Crystal & Method & Remark & Result \\
\hline
Nb3Au (111) (Pm-3n)/Pt (111) (Fm-3m) interface & r2SCAN+rVV10 & - & work of separation W_sep 5.26 J m-2; closest atomic contact across the interface 2.54 Å; contact potential across the interface -1.86 eV \\
BaZnF4 (110) (Cmc2_1)/SnO2 (101) (P4_2/mnm) interface & r2SCAN+rVV10 & - & work of separation W_sep 1.44 J m-2; closest atomic contact across the interface 1.91 Å; interfacial dipole -0.768 eV \\
Zr3Te (110) (I-4)/AlAs (110) (F-43m) interface & r2SCAN+rVV10 & this method failed a lab check: work of separation & work of separation W_sep 3.06 J m-2 \\
Mo2N (001) (I4_1/amd)/LuS (100) (Fm-3m) interface & r2SCAN+rVV10 & - & work of separation W_sep 1.75 J m-2; closest atomic contact across the interface 2.32 Å; contact potential across the interface 1.37 eV \\
InSiTe3 (0001) (P-31m)/SrF2 (111) (Fm-3m) interface & r2SCAN+rVV10 & - & work of separation W_sep 0.275 J m-2; closest atomic contact across the interface 3.53 Å; interfacial dipole -0.187 eV \\
PrNbO4 (110) (C2/c)/KCuO2 (110) (Cmcm) interface & r2SCAN+rVV10 & - & work of separation W_sep 1.11 J m-2; closest atomic contact across the interface 2.56 Å; interfacial dipole 1.61 eV \\
AlN (10-10) (P6_3mc)/GeSe (100) (Pnma) interface & r2SCAN+rVV10 & - & work of separation W_sep 1.14 J m-2; closest atomic contact across the interface 1.99 Å; interfacial dipole 0.281 eV \\
Ba2CaWO6 (112) (I4/m)/HfO2 (110) (Fm-3m) interface, fit 2 & r2SCAN+rVV10 & - & work of separation W_sep 2.42 J m-2; closest atomic contact across the interface 1.86 Å; interfacial dipole 0.120 eV \\